Computed values

Zn5MgSTe3Se2 (space group Pm, monoclinic) by r²SCAN => me* 0.15 m_e
Mn2BeMgTe4 (space group Cm, monoclinic), +3% uniaxial strain along [010] by GGA-PBEsol => me* 2.88 m_e
2H-BaNiO3 (space group P63/mmc), +2% biaxial strain in the (11-20) plane, other dimensions held by HSE (remark: doubtful) => me* 1.38 m_e
WIn6O12 (space group R-3, rhombohedral), +3.6% shear strain between [1-100] and [0001] by r²SCAN => me* 0.27 m_e